| Crystal | Case | Functional | Remark | Result |
|---|---|---|---|---|
| phosphosilicate glass (PSG) with P:Si = 1:8 (Si32P4O74 model) | one triplet O2 molecule, guest at the transition state in a single cell's bottleneck, centred 2.11 Å from the closest atom of the undisturbed network, shortest nonbonded contact O···O = 2.49 Å | r2SCAN+rVV10 | the glass is a bond-switching model; the search can miss sites where the gas takes an electron or reacts | q_Bader(molecule) -0.03 e; spin moment on the molecule normalized to the free-molecule value 0.99; internuclear distance of the molecule's bond 1.224 Å; greatest distance moved by any atom of the glass 0.49 Å; distortion energy of the glass matrix 0.32 eV |
| SiO2 glass | one H2 molecule, most favorable site in one cell, center to nearest glass atom 3.12 Å before insertion, shortest contact after insertion 2.80 Å for H–O, no thermal motion | r2SCAN+rVV10 | a learned potential made the glass | q_Bader(molecule) 0.00 e; internuclear distance of the molecule's bond 0.746 Å; greatest distance moved by any atom of the glass 0.01 Å; distortion energy of the glass matrix 0.00 eV |